At the r2SCAN+U level, MnNi₂F₆ [P3̄1m] shows a saturation magnetization of 0.11 T.
At the r2SCAN level, Zn₅Co₃ [Cmmm] shows a saturation magnetization of 0.53 T and a spin polarisation at the Fermi level of 1 %.
According to r2SCAN+rVV10, Ni₃Ta₂Cs₃S₈ [C2] has a saturation magnetization of 0.083 T.
According to r2SCAN+U, V₄LiOF₁₁ [P1] has a saturation magnetization of 0.46 T.
At the r2SCAN level, Eu₂BN₂Br [R3̄m] shows a saturation magnetization of 1.31 T.
At the r2SCAN level, SrLaIr4 [F-43m] shows a saturation magnetization of 0.026 T and a spin polarisation at the Fermi level of -22 %.
According to r2SCAN+rVV10, Cu₃CeCl₈ [C2/m] has a saturation magnetization of 0.042 T and a spin polarisation at the Fermi level of -100 %.
According to r2SCAN+U+rVV10, MnSrCl₆ [C2/c] has a saturation magnetization of 0.18 T.
At the r2SCAN level, Sc₃Pd₄Ba₈O₁₈ [Pm3̄m] shows a saturation magnetization of 0.021 T and a spin polarisation at the Fermi level of -88 %.
At the r2SCAN level, Fe₄NbY [F4̄3m] shows a saturation magnetization of 0.92 T and a spin polarisation at the Fermi level of 12 %.
At the r2SCAN level, Fe₂₀Ti₃B₆ [Fm3̄m] shows a saturation magnetization of 1.64 T and a spin polarisation at the Fermi level of -41 %.
According to r2SCAN, lacunar spinel Mo₄GaS₈ [F4̄3m] has a saturation magnetization of 0.050 T.
According to r2SCAN, AuTcPu₂ [P4/mmm] has a saturation magnetization of 1.36 T and a spin polarisation at the Fermi level of 75 %.
At the r2SCAN level, GaFeHf [Amm2] shows a saturation magnetization of 0.16 T and a spin polarisation at the Fermi level of 17 %.
According to r2SCAN, Pd₂NiY₆ [P2₁/c] has a saturation magnetization of 0.044 T and a spin polarisation at the Fermi level of 7 %.
According to r2SCAN, PuRb₃Cs₂O₆ [C2/m] has a saturation magnetization of 0.044 T.
At the r2SCAN level, Cs2LiRuH6 [P-3m1] shows a saturation magnetization of 0.068 T.
According to r2SCAN, AlCo₃Fe₂ [Cmmm] has a saturation magnetization of 1.70 T and a spin polarisation at the Fermi level of 97 %.
At the r2SCAN level, RhMnTa₂ [P4/mmm] shows a saturation magnetization of 0.48 T and a spin polarisation at the Fermi level of 43 %.
At the r2SCAN level, Ir₅Fe₄V₄ [I4/m] shows a saturation magnetization of 0.55 T and a spin polarisation at the Fermi level of -22 %.
According to r2SCAN+U+rVV10, TlGeVBr₆ [P312] has a saturation magnetization of 0.081 T.
At the r2SCAN level, Zn3MnCr8Se16 [R3m] shows a saturation magnetization of 0.57 T.
According to r2SCAN+U, Rb2NaVOF5 [I4mm] has a saturation magnetization of 0.078 T.
At the r2SCAN level, MgSrBa₁₄ [Amm2] shows a saturation magnetization of 0.001 T and a spin polarisation at the Fermi level of -9 %.